Calculated properties

Formula  Space group  Case  Functional  Remark  Result
diamond-cubic C  -  vanadium diffusing interstitially, singly positive  CCSD(T) embedded in RPA+  -  migration barrier (in all three dimensions) 3.22 eV
monoclinic C$_{8}$H$_{11}$FeO$_{5}$  P2$_{1}$/m  -  r2SCAN+rVV10  -  layer net moment 0.00 μB per formula unit; layer thickness between outermost nuclei 8.59 Å; layer spacing in the crystal 7.37 Å; shortest contact between layers 2.37 Å
monoclinic ordered Hf$_{0.5}$Zr$_{0.5}$O$_{2}$  Pc  lanthanum-scandium pair (LaHf–ScHf), ordered alloy structure  HSE06  the host may rearrange around La_Hf–Sc_Hf(+2); the host may rearrange around La_Hf–Sc_Hf(+1)  transition level above valence band (+2/+1) 0.46 eV; transition level below conduction band (+2/+1) 5.12 eV
orthorhombic Ca$_{2}$PdO$_{4}$  Pbam  interstitial oxygen ($\mathrm{O_{i}}$)  r2SCAN with HSE06 band edges  further charges may be stable  transition level above valence band (0/-1) 1.84 eV; transition level below conduction band (0/-1) 0.60 eV
tetragonal scheelite BiVO$_{4}$  -  oxygen-site nitrogen ($\mathrm{N_{O}}$)  r2SCAN with HSE06 band edges  -  zero phonon line (electron capture at charge 0) 2.20 eV; relaxation energy (electron capture at charge 0) 0.95 eV; mean phonon energy (electron capture at charge 0) 61 meV; lower bound on the Huang Rhys factor (electron capture at charge 0) 15.5; classical barrier to nonradiative capture (electron capture at charge 0) 0.41 eV; emission peak if radiative (electron capture at charge 0) 1.25 eV
hexagonal diamond Si  P63/mmc  Ge on Si's site, in the growth that favours it most  r2SCAN with HSE06 band edges  -  formation energy with Fermi level at valence band top (charge 0) 0.05 eV
(100) monoclinic LaGaTiO$_{5}$ surface  C2/c  O-terminated, with O and LaGaTiO beneath, from the bulk band edges  r²SCAN  -  ionization energy 6.57 eV
Ca2Ir3PdGa4  P-4m2  (001) surface, ending in Ga over IrPd and, on the other side, ending in Ca over Ir  r²SCAN  -  mean surface energy 1.32 J/m²; mean tensile surface stress averaged over directions 1.2 N/m
AlB2-type TiB2  P6/mmm  dilute Mg solute on Ti's site  r²SCAN  with a chemical potential of -3.35 eV for the replaced atom  heat of solution from its element -0.17 eV
(La$_{0.104}$Lu$_{0.896}$)$_{2}$O$_{3}$  Ia$\bar{3}$  randomly mixed alloy  r²SCAN  -  mean nearest neighbour distances (La–O) 2.39 Å; mean nearest neighbour distances (Lu–O) 2.24 Å
(310) Aurivillius-phase Bi$_{2}$W$_{2}$O$_{9}$ surface  Pbcn  terminated by O (out of 3 O), with O, W, Bi, O, 2 O, 2 O (out of 3 O) and O beneath  r²SCAN  -  filled surface states above valence top 0.31 eV; tensile surface stress averaged over directions -0.2 N/m
(10$\bar{1}$1) rhombohedral Cr$_{5}$Al$_{8}$ surface  R3m  Al-terminated, with 2 Al beneath  r²SCAN  -  work function 4.31 eV
(10$\bar{1}$1) rhombohedral ZnP$_{2}$N$_{4}$ surface  R$\bar{3}$  ZnN$_{3}$-terminated, with PN beneath, from the bulk band edges  HSE06  -  electron affinity 1.77 eV
orthorhombic LaRhSn$_{2}$  Cmcm  isolated Zr impurity  r²SCAN  it replaces Sn; with a chemical potential of -0.56 eV for the replaced atom  heat of solution from its element -0.70 eV
4H-SiC  P63mc  Al on Si's site next to O on C's site  HSE06  -  transition level above valence band (+1/0) 2.62 eV; transition level below conduction band (+1/0) 0.52 eV; transition level above valence band (0/-1) 2.90 eV; transition level below conduction band (0/-1) 0.24 eV
CaPd2Ge2  I4/mmm  (101) surface, ending in half a plane of Ca over Pd  r²SCAN  -  outer atoms move out from slab middle (Ca) -0.36 Å
(114) triclinic Nd$_{4}$PdO$_{7}$ surface  P$\bar{1}$  O-terminated, with Nd$_{4}$PdO$_{5}$ beneath, from the bulk band edges  r²SCAN  4f levels left out  electron affinity 3.04 eV
(001) tetragonal UIrGa$_{5}$ surface  P4/mmm  UGa-terminated, with 2 Ga beneath  r²SCAN  -  work function 3.30 eV
triclinic ScPSe$_{2}$S$_{2}$  P$\bar{1}$  -  r2SCAN+rVV10  -  layer thickness between outermost nuclei 5.25 Å; layer spacing in the crystal 6.82 Å; shortest contact between layers 3.66 Å
(110) tetragonal LaCr$_{4}$Al$_{8}$ surface  I4/mmm  terminated by 2 Al, with 2 Al and 2 Cr beneath and, on the other side, LaCr$_{2}$-terminated, with 2 Al beneath  r²SCAN  -  mean surface energy 1.62 J/m²; mean tensile surface stress averaged over directions 0.9 N/m
Bi2RuO6  C2/m  -  r²SCAN  -  magnetic moment 0.00 μB per atom
orthorhombic Ag$_{3}$PS$_{4}$  Pmn2$_{1}$  sulfur-site nitrogen (NS), 2a (0, 0.08, 0.6), allowed μ$_{i}$ giving the lowest defect ΔH$_{f}$  r2SCAN with HSE06 band edges  -  formation energy with Fermi level in mid gap 1.88 eV
antifluorite Ca$_{2}$Ge  -  germanium-site nitrogen (NGe)  HSE06  -  transition level above valence band (+1/0) 1.01 eV; transition level below conduction band (+1/0) 0.02 eV
Cu2ZnSi0.333Ge0.667Te4  I-42m  random alloy  r2SCAN+rVV10  -  mixing energy 0.3 meV/atom; interaction parameter 0.010 eV per shared site; density 5.94 g/cm³; volume above Vegard's law 0.0 %